Calculations on the (001) surface of Ag4CuAl2F12 (P-1) (slab: large) with the study of adsorption in HSE06+D4 (starting from r²SCAN+rVV10's structures) yield an energy of adsorption of CO from the D4-corrected HSE06 hybrid functional of -0.70 eV.
With the study of adsorption in HSE06+D4 (starting from r²SCAN's structures), we obtain for the (101) face of tetragonal ordered Ba0.5Sr0.5TiO3 (P4/mmm, no. 123) an energy of adsorption of CO from the D4-corrected HSE06 hybrid functional of -0.43 eV.
With the study of adsorption in HSE06+D4 (starting from r²SCAN+rVV10's structures), we obtain for the (02-21) surface of KBe6I13 (R-3) an energy of adsorption of CO from the D4-corrected HSE06 hybrid functional of -0.76 eV.
With the study of adsorption in HSE06+D4 (starting from r²SCAN's structures), we obtain for the (11-20) face of rhombohedral ZnAlAsSe (R3m, no. 160) (slab: large) an energy of adsorption of CO from the D4-corrected HSE06 hybrid functional of -0.66 eV.
With the study of adsorption in HSE06+D4 (starting from r²SCAN's structures), we obtain for the (102) face of tetragonal AgTaF6 (P42/mcm, no. 132) an energy of adsorption of CO from the D4-corrected HSE06 hybrid functional of -0.63 eV.
Calculations on the (10-1) surface of Cu2Ga2GeSiS8 (C2) with the study of adsorption in HSE06+D4 (starting from r²SCAN's structures) yield an energy of adsorption of CO from the D4-corrected HSE06 hybrid functional of -0.79 eV.
Calculations on the (001) face of tetragonal YBi2CuO4Cl2 (I-4m2, no. 119) (slab: large) with the study of adsorption in HSE06+D4 (starting from r²SCAN's structures) yield an energy of adsorption of CO from the D4-corrected HSE06 hybrid functional of -0.90 eV.
Calculations on the (10-1) face of monoclinic Ca3GeI2 (C2/m, no. 12) (slab: large) with the study of adsorption in HSE06+D4 (starting from r²SCAN+rVV10's structures) yield an energy of adsorption of CO from the D4-corrected HSE06 hybrid functional of -0.78 eV.